Zr2Fe3Ni (P-43m), (111) surface by r2SCAN => surface energy 2.24 J/m²
Al2Ti8N7 (R-3m), (0001) surface by r2SCAN => surface energy 1.19 J/m²
Y3Ni13Ru2 (Cmmm), (021)-oriented surface by r2SCAN => surface energy 2.18 J/m²
CaTi4O8 (P-1), (001)-oriented surface by r2SCAN+U+rVV10 => surface energy 0.82 J/m²
BiZn2O2(PO4) (Pnma), (111)-oriented surface by r2SCAN => surface energy 0.81 J/m²
LaY2S4 (Cmcm), (130)-oriented surface by r2SCAN => surface energy 0.68 J/m²
Mg2MnN2 (C2/m), (20-1)-oriented surface by r2SCAN+rVV10 => surface energy 1.08 J/m²
Ag20Bi3RhF32 (I-42m), (110)-oriented surface by r2SCAN => surface energy 0.34 J/m²
Zr2TaN3 (I4/mmm), (110)-oriented surface by r2SCAN => surface energy 1.39 J/m²
Th2TiN3 (Immm), (001)-oriented surface by r2SCAN => surface energy 1.54 J/m²
CuAu7 (I4/mmm), (116)-oriented surface by r2SCAN => surface energy 0.96 J/m²
Zr18O4N17 (C2/m), (001)-oriented surface by r2SCAN => surface energy 0.23 J/m²
ZrNiSb (Pnma), (101)-oriented surface, no spin by r2SCAN => surface energy 1.20 J/m²
Ag4GaTa3O12 (R-3), (4-3-11)-oriented surface by r2SCAN => surface energy 1.00 J/m²
ErMgPd (P-62m), (0001)-oriented surface by r2SCAN => surface energy 1.15 J/m²
Co6AlGe (P4/mmm), (113)-oriented surface by r2SCAN => surface energy 2.16 J/m²